At the r2SCAN+rVV10 level, NbNi₂TeSe₂ (space group P2₁/m) shows an unscreened Drude plasma energy of 1.92 eV, a minimum unscreened ħω_p over polarizations of 1.20 eV, a lowest plasmon frequency of 19.08 eV, a solar absorptance α_s (opaque) of 59 %, a visible transmittance T_vis at a film thickness of 10 nm of 32 % and a hyperbolic bandwidth of 0.00 eV.
According to DFT (r2SCAN), Ba2IrPtZn6 (space group Fm-3m) has an unscreened Drude plasma energy of 3.71 eV, a lowest plasmon frequency of 10.65 eV, a solar absorptance α_s (opaque) of 62 %, a visible transmittance T_vis at a film thickness of 10 nm of 41 % and an absorptive part ε_2 of the interband dielectric function averaged from 800 to 2500 nm of 5.5.
According to DFT (r2SCAN), Hf₃Zr₃ZnBi₂ (space group P-62m) has an unscreened Drude plasma energy of 2.52 eV, a minimum unscreened ħω_p over polarizations of 1.55 eV, a lowest plasmon frequency of 16.90 eV, a solar absorptance α_s (opaque) of 48 %, a visible transmittance T_vis at a film thickness of 10 nm of 23 % and a hyperbolic bandwidth of 0.00 eV.
According to DFT (r2SCAN), CeRh₃ (space group Pm-3m) has an unscreened Drude plasma energy of 5.50 eV, a lowest plasmon frequency of 10.60 eV, a plasmonic quality factor −ε_1/ε_2 at 633 nm of 0.77, a solar absorptance α_s (opaque) of 38 %, a visible transmittance T_vis at a film thickness of 10 nm of 29 % and an absorptive part ε_2 of the interband dielectric function averaged from 800 to 2500 nm of 39.
At the DFT (r2SCAN) level, La₃Cu₂Al₂ (space group Immm) shows an unscreened Drude plasma energy of 2.71 eV, a minimum unscreened ħω_p over polarizations of 2.08 eV, a lowest plasmon frequency of 12.18 eV, a plasmonic quality factor −ε_1/ε_2 at 633 nm of 0.38, a solar absorptance α_s (opaque) of 38 % and a visible transmittance T_vis at a film thickness of 10 nm of 28 %.
At the DFT (r2SCAN) level, TaPd₅Pt₆ (space group Immm) shows an unscreened Drude plasma energy of 4.16 eV, a minimum unscreened ħω_p over polarizations of 4.02 eV, a plasmonic quality factor −ε_1/ε_2 at 633 nm of 0.51, a solar absorptance α_s (opaque) of 29 %, a visible transmittance T_vis at a film thickness of 10 nm of 16 % and a hyperbolic bandwidth of 0.00 eV.
At the DFT (r2SCAN) level, Ti₂InN MAX phase shows an unscreened Drude plasma energy of 3.40 eV, a lowest plasmon frequency of 14.49 eV, a solar absorptance α_s (opaque) of 46 %, a visible transmittance T_vis at a film thickness of 10 nm of 21 %, a hyperbolic bandwidth of 0.00 eV and an absorptive part ε_2 of the interband dielectric function averaged from 800 to 2500 nm of 29.
According to DFT (r2SCAN), ZrPd₂Al₅ (space group I4/mmm) has an unscreened Drude plasma energy of 3.97 eV, a minimum unscreened ħω_p over polarizations of 2.72 eV, a lowest plasmon frequency of 17.17 eV, a solar absorptance α_s (opaque) of 44 %, a visible transmittance T_vis at a film thickness of 10 nm of 18 % and a hyperbolic bandwidth of 0.00 eV.
At the DFT (r2SCAN) level, PTeO5 (space group Pnma) shows an unscreened Drude plasma energy of 2.51 eV, a minimum unscreened ħω_p over polarizations of 0.30 eV, a lowest plasmon frequency of 2.24 eV, an extent of the optically clear region above the plasmon energy of 1.94 eV, a solar absorptance α_s (opaque) of 70 % and a visible transmittance T_vis at a film thickness of 10 nm of 96 %.
At the DFT (r2SCAN) level, YAu₂Al₅ (space group Immm) shows an unscreened Drude plasma energy of 4.69 eV, a minimum unscreened ħω_p over polarizations of 4.06 eV, a lowest plasmon frequency of 15.23 eV, a solar absorptance α_s (opaque) of 38 %, a visible transmittance T_vis at a film thickness of 10 nm of 12 % and a hyperbolic bandwidth of 0.00 eV.
According to DFT (r2SCAN), Pd₅InGe (space group P4/mmm) has an unscreened Drude plasma energy of 5.30 eV, a minimum unscreened ħω_p over polarizations of 5.19 eV, a plasmonic quality factor −ε_1/ε_2 at 633 nm of 0.41, a solar absorptance α_s (opaque) of 37 %, a visible transmittance T_vis at a film thickness of 10 nm of 22 % and a hyperbolic bandwidth of 0.00 eV.
According to DFT (r2SCAN), TiCoCuGa (space group F-43m) has an unscreened Drude plasma energy of 2.01 eV, a lowest plasmon frequency of 15.66 eV, a solar absorptance α_s (opaque) of 47 %, a visible transmittance T_vis at a film thickness of 10 nm of 30 % and an absorptive part ε_2 of the interband dielectric function averaged from 800 to 2500 nm of 39.
At the DFT (r2SCAN) level, Mg₃Ni₂Ge (space group Fd-3m) shows an unscreened Drude plasma energy of 4.24 eV, a lowest plasmon frequency of 15.66 eV, a plasmonic quality factor −ε_1/ε_2 at 633 nm of 0.49, a solar absorptance α_s (opaque) of 37 %, a visible transmittance T_vis at a film thickness of 10 nm of 21 % and an absorptive part ε_2 of the interband dielectric function averaged from 800 to 2500 nm of 35.
According to DFT (r2SCAN), BaSrZn (space group I4mm) has an unscreened Drude plasma energy of 3.18 eV, a minimum unscreened ħω_p over polarizations of 2.92 eV, a lowest plasmon frequency of 8.23 eV, a plasmonic quality factor −ε_1/ε_2 at 633 nm of 0.74, a solar absorptance α_s (opaque) of 40 % and a visible transmittance T_vis at a film thickness of 10 nm of 48 %.
At the DFT (r2SCAN) level, Ca6Si2ON (space group Fm-3m) shows an unscreened Drude plasma energy of 2.74 eV, a lowest plasmon frequency of 10.98 eV, a solar absorptance α_s (opaque) of 71 %, a visible transmittance T_vis at a film thickness of 10 nm of 62 % and an absorptive part ε_2 of the interband dielectric function averaged from 800 to 2500 nm of 2.4.
At the DFT (r2SCAN) level, YMnSi (space group P4/nmm) shows an unscreened Drude plasma energy of 1.09 eV, a minimum unscreened ħω_p over polarizations of 0.99 eV, a lowest plasmon frequency of 15.48 eV, a solar absorptance α_s (opaque) of 51 %, a visible transmittance T_vis at a film thickness of 10 nm of 27 % and a hyperbolic bandwidth of 0.00 eV.